* O4 Se3 Sm4 in Amm2, No. 38, (100) facet, against: Si: band alignment (HSE06, as a correction to r2SCAN+rVV10) (remark: a learned potential puts a cut that couldn't be used 0.13 J/m² lower; 4f levels left out) CBO with respect to Si (HSE06) 1.21 eV, hole barrier Φ$_{h}$ from Si at the HSE06 level -0.27 eV, minimum band offset relative to silicon (HSE06) -0.27 eV
* Al1 Cd1 Sb1 Te1 in Pmn2$_{1}$, No. 31, (100) facet, against: Si: band alignment (HSE06, as a correction to r2SCAN+rVV10) CBO with respect to Si (HSE06) 0.77 eV, hole barrier Φ$_{h}$ from Si at the HSE06 level -0.07 eV, minimum band offset relative to silicon (HSE06) -0.07 eV